wurtzite GaN [No. 186], gallium-site sodium, charge -1, spin 1/2, about Cs symmetry, nucleus: Ga with 4 N at 1.94 to 1.95 Å, 3.43 Å from the atom with the most spin by HSE06 (remark: the isotropic part lacks core polarization) -> isotropic hf interaction constant a of ⁶⁹Ga -9.65 MHz, ⁶⁹Ga anisotropic hyperfine parameter b (A∥ = a + 2b) 0.49 MHz
β-Ga₂O₃ [No. 12], nitrogen at an interstitial site, charge +1, spin 1, about Cs symmetry, nucleus: Ga with 4 O at 1.83 to 1.86 Å, 3.08 Å from the atom with the most spin by HSE06 (remark: the isotropic part lacks core polarization) -> isotropic hf interaction constant a of ⁶⁹Ga -4.51 MHz, ⁶⁹Ga anisotropic hyperfine parameter b (A∥ = a + 2b) 0.34 MHz